DFT results

r2SCAN+rVV10 gives amorphous In40Zn37Zr23 oxide (remark: a learned potential made the glass) a minimum thermal conductivity at 300 K (Cahill-Pohl model) of 0.91 W m⁻¹ K⁻¹, a Cahill–Pohl κ_min(T → ∞) of 1.0 W m⁻¹ K⁻¹, a longitudinal wave velocity of 5.11 km/s and a transverse sound velocity of 2.50 km/s.
r2SCAN+rVV10 predicts that amorphous Ta5.2Zr4.9La1.6Te20.9O67.3 (remark: a learned potential made the glass) has a mean Born charge of La of 4.48 e, a mean Born charge of O of -2.30 e, a mean Born charge of Ta of 6.23 e, a mean Born charge of Te of 4.11 e and a mean Born charge of Zr of 5.43 e.
r2SCAN+rVV10 predicts that amorphous Al19Si17.5O63.5 (remark: a learned potential made the glass; this method failed its lab check; its conductivities tend to be low) has a κ_AF at 600 K of 1.28 W m⁻¹ K⁻¹.
r2SCAN+rVV10 gives amorphous GaGeS (atomic ratio Ga:Ge:S = 14:11:75) (remark: a learned potential made the glass) a harmonic specific heat at 500 K of 0.569 J/(g K) and a harmonic specific heat at 600 K of 0.577 J/(g K).